Computed values

crystal, symmetry, functional, energy above the hull (EAH) [meV per atom], cohesive energy per atom [eV atom⁻¹], mass density [g/cc], energy of formation including the spin-orbit interaction [eV atom⁻¹]
Sr3PbS4, Pmmm, r2SCAN+rVV10, 8, 4.69, 4.60, -2.003